We ran r2SCAN-D4//ωB97X-D3(BJ) on the dissociation of BH2(NH2) into BH(NH2) and H in the gas phase (remark: not checked against measurements) and found that its bond cleavage energy at 0 K is 4.29 eV.
When wurtzite Ga0.75Sc0.25N with In on 16.7% of the cation sites (stress-free, one quasi-random Ga28Sc12In8N48 cell) is calculated with HSE06 hybrid DFT (remark: not checked against measurements), the √(C33^D/ρ) is 7.00 km s⁻¹.
When the nearest metal to an H on metal at an O vacancy holding one H (charge +1) in amorphous In-Ga-Zn oxide (In:Ga:Zn = 3:1:2) is calculated with HSE06 on r2SCAN geometries (remark: such values missed their lab check; a learned potential made the glass; some sites include a lasting rearrangement of the glass), the magnitude of the ⁶⁷Zn quadrupole coupling constant C_Q, averaged over 8 sites where the metal is Zn is 18.2 MHz, the ⁶⁷Zn NMR quadrupolar coupling magnitude abs(C_Q), lowest of 8 Zn sites is 7.4 MHz, the ⁶⁷Zn C_Q magnitude (max of 8 Zn sites) is 35.0 MHz and the SD (1σ) of abs(C_Q) for ⁶⁷Zn over 8 Zn sites is 8.2 MHz.
We ran CCSD(T)//ωB97X-D3(BJ) on the gas-phase EI fragmentation pathway CH2(SiH3)2 + e⁻ → SiH3CH2SiH2 + H⁺ + 2e⁻ (parent molecule: 1,3-disilapropane) (remark: not checked against measurements) and found that its thermodynamic threshold energy at 0 K is 17.50 eV.
We ran ωB97M-V//ωB97X-D3(BJ) on gaseous WO2Me (name: methyldioxotungsten) and found that its contribution of tungsten 5d atomic orbitals to the molecular orbital that loses an electron on vertical ionization is 55 %, its contribution of tungsten 6s atomic orbitals to the molecular orbital that loses an electron on vertical ionization is 24 %, its contribution of oxygen 2p atomic orbitals to the molecular orbital that loses an electron on vertical ionization is 14 %, its hole-orbital weight outside the occupied free-atom shells (vertical ionization) is 6 % and its r_rms (ionized orbital, vertical ionization) is 1.4 Å.
We ran LAK ΔSCF on r2SCAN geometries on an O atom (bonded to 2 Hf at 1.95 to 1.97 Å with an angle of 108°; 2.7 Å from the defect's centre; 4.3 Å into the monoclinic HfO2(010) from the electrode's outer plane) at interstitial O (2.1 Å into the monoclinic HfO2(010) from the electrode's outer plane) in a stack of m-HfO2(010) with TiN(001) top and bottom electrodes (remark: atoms' shifts narrowly missed their lab check; one small model of the interface; the stack has a lower, rebuilt form; includes a wider rearrangement of the stack; atoms move off their sites; the shift's zero is unsure by a few tenths of an eV) and found that its binding-energy shift of the O 1s photoelectron line from its mean position in defect-free m-HfO2(010) at 3–5.5 Å from the metal is -1.16 eV.
We ran transition-state theory on RPBE with PBEsol's prefactor on a single Cu adatom at an A step (with a square microfacet) of Pt(111) (remark: the same calculation in r2SCAN+rVV10 missed its lab check on barriers; only a scale, as the barrier is under 3 kT) and found that its single-path rate of terrace migration by hopping at 400 °C is 1.4e+11 s⁻¹.
We ran r2SCAN meta-GGA on an O atom (bonded to 1 Ga and 2 Zn; 3.69 Å from the defect) at an O vacancy holding two H (charge +2; as one H on metal and a hydroxyl; the missing O was bonded to 1 In, 1 Ga and 1 Zn; nearest metals Ga at 1.8 Å, In at 2.1 Å, Zn at 2.6 Å, Ga at 3.1 Å and Zn at 3.8 Å) in low-density a-InGaZnO4 (ρ = 4.75 g/cm³) (remark: such values missed their lab check; a learned potential made the glass) and found that its electric quadrupole coupling constant C_Q of the O-17 nucleus is 4.61 MHz and its ηQ is 0.56.